{"formula": "cubic NaCs3S", "sg": "Pm-3m, #221", "xc": "DFT-PBEsol", "min. optical phonon freq. at Γ (imag. as negative) [cm⁻¹]": 19.20, "Δn (ne − no)": 0.000}
{"formula": "triclinic Ti3Se3S2Te", "sg": "P1, #1", "xc": "r²SCAN+rVV10", "min. optical phonon freq. at Γ (imag. as negative) [cm⁻¹]": 95.43}
{"formula": "2H-WS2", "sg": "P63/mmc", "case": "+6.75% shear strain between [0001] and [1-100]", "xc": "rVV10", "min. optical phonon freq. at Γ (imag. as negative) [cm⁻¹]": 16.19}
{"formula": "trigonal CdPbSTe", "sg": "P3m1, #156", "xc": "DFT-PBEsol", "min. optical phonon freq. at Γ (imag. as negative) [cm⁻¹]": 12.46}
{"formula": "rhombohedral Sc2SiGeSe6", "sg": "R3, #146", "case": "biaxially strained by -1.5% in the (0001) plane", "xc": "rVV10", "min. optical phonon freq. at Γ (imag. as negative) [cm⁻¹]": 75.26}
{"formula": "tetragonal CoSi2", "sg": "P4/mmm, #123", "xc": "DFT-PBEsol", "min. optical phonon freq. at Γ (imag. as negative) [cm⁻¹]": 213.1}
{"formula": "tetragonal CoFeLaP2", "sg": "I-4m2, #119", "xc": "DFT-HSE06", "min. optical phonon freq. at Γ (imag. as negative) [cm⁻¹]": 128.5}
{"formula": "cubic TaAlPb2O6", "sg": "Fm-3m, #225", "case": "under 6 GPa", "xc": "DFT-r2SCAN", "min. optical phonon freq. at Γ (imag. as negative) [cm⁻¹]": 55.78}
{"formula": "monoclinic Mo2VNb5", "sg": "C2, #5", "case": "[100] axis strained by -4.5%, remaining dimensions unchanged", "xc": "PET-OMat-S (machine-learned potential)", "min. optical phonon freq. at Γ (imag. as negative) [cm⁻¹]": 151.3}
{"formula": "hexagonal In3V4", "sg": "P6/mmm, #191", "xc": "DFT-HSE06", "remark": "not the ground state; doubtful", "min. optical phonon freq. at Γ (imag. as negative) [cm⁻¹]": -178.1}
{"formula": "tetragonal Pd2PtZr", "sg": "P4/mmm, #123", "xc": "DFT-HSE06", "min. optical phonon freq. at Γ (imag. as negative) [cm⁻¹]": 125.6}
{"formula": "RbTlPdF3Br", "sg": "Pm", "case": "-2% biaxial strain in the (001) plane", "xc": "DFT-r2SCAN", "min. optical phonon freq. at Γ (imag. as negative) [cm⁻¹]": 35.08, "average electronic part of the relative permittivity": 3.266, "direction-averaged n(0)": 1.807}
{"formula": "tetragonal Ta2BaO6", "sg": "P4/mmm, #123", "case": "fixed SrTa2O6 cell", "xc": "DFT (LDA)", "min. optical phonon freq. at Γ (imag. as negative) [cm⁻¹]": 73.46}
{"formula": "cubic ZnNiMg2", "sg": "Fm-3m, #225", "xc": "DFT (LDA)", "min. optical phonon freq. at Γ (imag. as negative) [cm⁻¹]": 104.2}
{"formula": "hexagonal CuCsTe", "sg": "P-6m2, #187", "xc": "DFT-PBEsol", "min. optical phonon freq. at Γ (imag. as negative) [cm⁻¹]": 57.49}
{"formula": "hexagonal FeInO3", "case": "under 12 GPa", "xc": "DFT-r2SCAN", "remark": "not the ground state", "min. optical phonon freq. at Γ (imag. as negative) [cm⁻¹]": 80.46}
{"formula": "trigonal Al3InSbAs3", "sg": "P3m1, #156", "case": "biaxially strained by -3% in the (10-10) plane", "xc": "DFT-r2SCAN", "min. optical phonon freq. at Γ (imag. as negative) [cm⁻¹]": 34.42}
{"formula": "Sr2MnSnO6", "sg": "I4/m", "case": "+2.4% biaxial strain in the (001) plane", "xc": "DFT-r2SCAN", "min. optical phonon freq. at Γ (imag. as negative) [cm⁻¹]": -96.69}
{"formula": "trigonal Al3PtTa2", "sg": "P3m1, #156", "xc": "DFT-HSE06", "min. optical phonon freq. at Γ (imag. as negative) [cm⁻¹]": -64.99}
{"formula": "tetragonal MoSnY2O8", "sg": "I-4, #82", "xc": "DFT-PBEsol", "min. optical phonon freq. at Γ (imag. as negative) [cm⁻¹]": 107.9, "average electronic part of the relative permittivity": 4.902, "direction-averaged n(0)": 2.214, "Δn (ne − no)": -0.057}
{"formula": "rhombohedral TiLa2CaO6", "sg": "R-3, #148", "xc": "DFT-HSE06", "min. optical phonon freq. at Γ (imag. as negative) [cm⁻¹]": 66.58}
{"formula": "rhombohedral YSI", "sg": "R-3m, #166", "xc": "r²SCAN+D3(BJ)", "min. optical phonon freq. at Γ (imag. as negative) [cm⁻¹]": 51.66, "isotropic average of the lattice thermal conductivity tensor at 300 K [W/mK]": 1.913, "300 K lattice thermal conductivity (LTC) transverse to the c axis [W/mK]": 2.555, "lattice thermal conductivity parallel to c (300 K) [W/mK]": 0.629, "isotropic average of the lattice thermal conductivity tensor at 300 K in the absence of isotopic disorder [W/mK]": 1.917}
{"formula": "tetragonal B2CSe", "sg": "I-42d, #122", "xc": "MACE-MPA-0 (machine-learned potential)", "min. optical phonon freq. at Γ (imag. as negative) [cm⁻¹]": 204.2}
{"formula": "D022 Ga3Nb", "case": "[001] axis strained by +1.6%, remaining dimensions unchanged", "xc": "DFT-r2SCAN", "min. optical phonon freq. at Γ (imag. as negative) [cm⁻¹]": 77.74}